When Ir2TaZn (Pmmm) is calculated with r²SCAN, the dip position in the reflection spectrum is 480 nm and the dip reflectance is 50 %.

We ran r²SCAN on Cu4HfSc3 (R-3m) and found that its dip position in the reflection spectrum is 460 nm and its dip reflectance is 31 %.

When BiMg2Pd4Sn (R-3m) is calculated with r²SCAN, the dip position in the reflection spectrum is 530 nm and the dip reflectance is 43 %.

We ran r²SCAN+rVV10 on La2NSbSr (P4/mmm) and found that its dip position in the reflection spectrum is 570 nm and its dip reflectance is 10 %.

We ran r²SCAN on Y3Al11 (Immm) and found that its dip position in the reflection spectrum is 470 nm and its dip reflectance is 64 %.

We ran r²SCAN on AuHfPdSc (F-43m) and found that its dip position in the reflection spectrum is 420 nm and its dip reflectance is 22 %.

We ran r²SCAN on CoCuInSc (F-43m) and found that its dip position in the reflection spectrum is 400 nm and its dip reflectance is 36 %.

When Ga2MnNi2 (P-3m1) is calculated with r²SCAN, the dip position in the reflection spectrum is 500 nm and the dip reflectance is 40 %.

We ran r²SCAN on AlMg3Pd2 (Fd-3m) and found that its dip position in the reflection spectrum is 740 nm and its dip reflectance is 56 %.

When Ag4GeSb3Te8 (R-3m) is calculated with r²SCAN+rVV10, the dip position in the reflection spectrum is 740 nm and the dip reflectance is 57 %.

We ran r²SCAN on CuLaOP (P4/nmm) and found that its dip position in the reflection spectrum is 450 nm and its dip reflectance is 23 %.

When Ag3La4Pt (P4/mmm) is calculated with r²SCAN, the dip position in the reflection spectrum is 610 nm and the dip reflectance is 45 %.

We ran r²SCAN on Zr2Rh2Zn (Immm) and found that its dip position in the reflection spectrum is 540 nm and its dip reflectance is 46 %.

When Ca2LaZn3 (Cmmm) is calculated with r²SCAN, the dip position in the reflection spectrum is 600 nm and the dip reflectance is 60 %.

When BaPd4Ag2 (I4/mmm) is calculated with r²SCAN, the dip position in the reflection spectrum is 510 nm and the dip reflectance is 42 %.

When ZrCoRuSi2 (I-4m2) is calculated with r²SCAN, the dip position in the reflection spectrum is 390 nm and the dip reflectance is 40 %.

When Sc5Ru6Sn (Cmmm) is calculated with r²SCAN, the dip position in the reflection spectrum is 680 nm and the dip reflectance is 33 %.

We ran r²SCAN on CoIr2La6Pt (R3) and found that its dip position in the reflection spectrum is 420 nm and its dip reflectance is 45 %.

We ran r²SCAN on CaMg3Sr2 (P4/mmm) and found that its dip position in the reflection spectrum is 680 nm and its dip reflectance is 54 %.

When Pd2ScZn3 (P6/mmm) is calculated with r²SCAN, the dip position in the reflection spectrum is 530 nm and the dip reflectance is 42 %.

When AuCu4Zn5 (P4/mmm) is calculated with r²SCAN, the dip position in the reflection spectrum is 510 nm and the dip reflectance is 43 %.

When GaLa2Rh (P21/m) is calculated with r²SCAN, the dip position in the reflection spectrum is 540 nm and the dip reflectance is 48 %.

We ran r²SCAN+rVV10 on La4PS2Si (P2/m) and found that its dip position in the reflection spectrum is 600 nm and its dip reflectance is 26 %.

We ran r²SCAN on Al3Cu10 (P63/m) and found that its dip position in the reflection spectrum is 410 nm and its dip reflectance is 32 %.

We ran r²SCAN on HfMo (Imma) and found that its dip position in the reflection spectrum is 610 nm and its dip reflectance is 49 %.

We ran r²SCAN on V2CoAl (I4/mmm) and found that its dip position in the reflection spectrum is 740 nm and its dip reflectance is 55 %.

We ran r²SCAN on Au4Ca3Ga2In2 (P-3m1) and found that its dip position in the reflection spectrum is 630 nm and its dip reflectance is 53 %.

We ran r²SCAN on V5Mo4Zn (P4/mmm) and found that its dip position in the reflection spectrum is 410 nm and its dip reflectance is 55 %.

When Cu3Zn5 (Cmmm) is calculated with r²SCAN, the dip position in the reflection spectrum is 620 nm and the dip reflectance is 37 %.

We ran r²SCAN on NdCu4Au (F-43m) and found that its dip position in the reflection spectrum is 740 nm and its dip reflectance is 34 %.

When L21 Au2InNd is calculated with r²SCAN, the dip position in the reflection spectrum is 390 nm and the dip reflectance is 40 %.

When LaMg2Rh2 (I4/mmm) is calculated with r²SCAN, the dip position in the reflection spectrum is 480 nm and the dip reflectance is 53 %.